Calculated properties

Formula  Space group  System  Theory  Result
alpha-quartz SiO2  P3_221, trigonal  complex formed by tin substituting for silicon and an oxygen self-interstitial, charge +1, spin 1/2, about C1 symmetry  HSE06  spin population summed over all O atoms 1.00 electrons; spin population summed over all Si atoms 0.00 electrons; spin population summed over all Sn atoms 0.00 electrons
wurtzite ZnO  P63mc  Se on O's site, charge +1, spin 1/2, about C1 symmetry  r²SCAN on HSE06 geometries  spin population summed over all O atoms 0.51 electrons; spin population summed over all Se atoms 0.34 electrons; spin population summed over all Zn atoms 0.15 electrons
monoclinic ZrO2  P21/c  vacancy of O next to a vacancy of O, charge -1, spin 1/2, on the O site with 4 Zr at a mean 2.21 Å and the O site with 4 Zr at a mean 2.21 Å, about Ci symmetry  HSE06  spin population summed over all O atoms 0.23 electrons; spin population summed over all Zr atoms 0.77 electrons